DFT results

GaN, Ir_Ga, charge 0, spin 1, about Cs symmetry, nucleus: Ga with 4 N at 1.94 to 1.96 Å, 3.22 Å from the atom with the most spin, mean of 2 alike / r2SCAN on HSE06 geometries (remark: the isotropic part lacks core polarization; in a test radical the isotropic part was over 25% off the all-electron value) / Fermi contact term for ⁶⁹Ga: 34.3 MHz / b(⁶⁹Ga) (axial hf term, A∥ = a + 2b): 1.85 MHz